DFT results

a-InGaO (In:Ga = 1:5), O atom (bonded to 3 Ga; 2.81 Å from the defect) at an O vacancy holding one H (charge -1; as H on metal; the missing O was bonded to 4 Ga; nearest metals Ga at 1.4 Å, Ga at 1.8 Å, Ga at 2.3 Å, Ga at 2.5 Å and Ga at 3.3 Å) by HSE06 on r2SCAN geometries (remark: such values missed their lab check; a learned potential made the glass; it may ionize in a larger cell; metals trap two of the electrons, and in HSE06 such forms are almost never as stable as charge +1; the sign means little, as η is near 1) => electric quadrupole coupling constant C_Q of the O-17 nucleus 4.57 MHz
amorphous In-Ga-Zn oxide (In:Ga:Zn = 3:1:1), O atom (bonded to 3 In and 1 Ga; 2.84 Å from the defect) at an O vacancy holding one H (charge -1; as H on metal; the missing O was bonded to 4 In; nearest metals In at 2.2 Å, In at 2.3 Å, In at 2.5 Å, In at 2.6 Å and Ga at 3.5 Å) by HSE06 on r2SCAN geometries (remark: such values missed their lab check; a learned potential made the glass; it may ionize in a larger cell; metals trap two of the electrons, and in HSE06 such forms are almost never as stable as charge +1) => electric quadrupole coupling constant C_Q of the O-17 nucleus -2.92 MHz
amorphous In2O3, O atom (bonded to 3 In; 3.46 Å from the defect) at two interstitial H from a split H2 (charge 0; as one H on metal and a hydroxyl; the metals nearest to either H are In at 1.7 Å, In at 2.7 Å, In at 2.8 Å, In at 2.9 Å and In at 3.2 Å) by LAK on r2SCAN geometries (remark: such values missed their lab check; a learned potential made the glass; includes a lasting rearrangement of the glass) => electric quadrupole coupling constant C_Q of the O-17 nucleus 5.85 MHz
amorphous oxide with a metal composition of In:Ga:Zn = 1:3:6, O atom (bonded to 1 Ga and 2 Zn at 1.82 to 1.91 Å), sample 7, generated by quenching, no defect introduced by DFT (r2SCAN) (remark: such values missed their lab check; a learned potential made the glass) => electric quadrupole coupling constant C_Q of the O-17 nucleus 5.05 MHz, quadrupolar asymmetry 0.49
a-InZnO (In:Zn = 1:5), O atom (neighbours Zn at 1.89 Å (which has 4 O), Zn at 1.95 Å (4 O), Zn at 1.97 Å (4 O), Zn at 2.07 Å (4 O); 3.86 Å from the defect) at an O vacancy (charge 0; the missing O was bonded to 2 In and 2 Zn; nearest metals In at 1.5 Å, Zn at 2.0 Å, In at 2.5 Å, Zn at 2.5 Å and Zn at 3.3 Å) by LAK on r2SCAN geometries (remark: such values missed their lab check; a learned potential made the glass; includes a lasting rearrangement of the glass) => electric quadrupole coupling constant C_Q of the O-17 nucleus 1.28 MHz, quadrupolar asymmetry 0.77
a-InZnO (In:Zn = 1:2), O atom (bonded to 1 In and 3 Zn; 3.09 Å from the defect) at an O vacancy (charge 0; the missing O was bonded to 2 In and 2 Zn; nearest metals Zn at 1.5 Å, Zn at 1.6 Å, In at 2.3 Å, In at 2.6 Å and Zn at 2.9 Å) by LAK on r2SCAN geometries (remark: such values missed their lab check; a learned potential made the glass) => electric quadrupole coupling constant C_Q of the O-17 nucleus 1.59 MHz
amorphous In-Ga-Zn oxide (In:Ga:Zn = 10:1:1), O atom (of a hydroxyl; neighbours In at 2.16 Å (which has 6 O), In at 2.22 Å (5 O), In at 2.46 Å (6 O); H at 0.970 Å; 0.97 Å from the defect) at interstitial H (charge +1; as a hydroxyl; nearest metals In at 2.5 Å, In at 2.6 Å, In at 2.6 Å, In at 2.8 Å and In at 3.1 Å) by DFT (r2SCAN) (remark: such values missed their lab check; a learned potential made the glass; includes a lasting rearrangement of the glass) => electric quadrupole coupling constant C_Q of the O-17 nucleus -5.73 MHz, quadrupolar asymmetry 0.28
amorphous oxide with a metal composition of In:Ga:Zn = 2:1:3, O atom (bonded to 3 In and 1 Ga; 2.60 Å from the defect) at an O vacancy holding one H (charge -1; as H on metal; the missing O was bonded to 3 In; nearest metals In at 2.1 Å, In at 2.6 Å, In at 2.6 Å, Ga at 2.6 Å and Ga at 3.1 Å) by HSE06 on r2SCAN geometries (remark: such values missed their lab check; a learned potential made the glass; the structure isn't a minimum in HSE06; it may ionize in a larger cell; metals trap two of the electrons, and in HSE06 such forms are almost never as stable as charge +1) => electric quadrupole coupling constant C_Q of the O-17 nucleus 2.63 MHz
a-InZnO (In:Zn = 5:1), O atom (bonded to 4 In; 2.87 Å from the defect) at an O vacancy with one H 3.4 Å away (charge -1; as H on metal; the missing O was bonded to 3 In and 1 Zn; the metals nearest to the vacant site are In at 1.7 Å, In at 2.0 Å, In at 2.4 Å, In at 2.5 Å and Zn at 3.7 Å) by LAK on r2SCAN geometries (remark: such values missed their lab check; a learned potential made the glass; the structure isn't a minimum in HSE06; it may ionize in a larger cell; metals trap two of the electrons, and in HSE06 such forms are almost never as stable as charge +1) => electric quadrupole coupling constant C_Q of the O-17 nucleus -3.08 MHz
amorphous InGaZnO4, O atom (bonded to 1 In, 1 Ga and 1 Zn; 2.66 Å from the defect) at an O vacancy (charge +2; the missing O was bonded to 1 In and 2 Zn; nearest metals Zn at 2.0 Å, In at 2.2 Å, Zn at 2.4 Å, Ga at 2.7 Å and Ga at 2.7 Å) by DFT (r2SCAN) (remark: such values missed their lab check; a learned potential made the glass) => electric quadrupole coupling constant C_Q of the O-17 nucleus 5.79 MHz, quadrupolar asymmetry 0.34
amorphous oxide with a metal composition of In:Ga:Zn = 1:1:4, O atom (bonded to 1 Ga and 3 Zn at 1.89 to 2.17 Å), sample 5, generated by quenching, no defect introduced by HSE06 on r2SCAN geometries (remark: such values missed their lab check; a learned potential made the glass) => electric quadrupole coupling constant C_Q of the O-17 nucleus 2.58 MHz
amorphous Ga-Zn oxide (Ga:Zn = 2:1), O atom (bonded to 3 Ga; 3.51 Å from the defect) at an O vacancy (charge +2; the missing O was bonded to 3 Ga; nearest metals Ga at 1.9 Å, Ga at 1.9 Å, Ga at 2.1 Å, Ga at 3.2 Å and Zn at 3.5 Å) by DFT (r2SCAN) (remark: such values missed their lab check; a learned potential made the glass; includes a lasting rearrangement of the glass; the sign means little, as η is near 1) => electric quadrupole coupling constant C_Q of the O-17 nucleus -4.88 MHz, quadrupolar asymmetry 0.97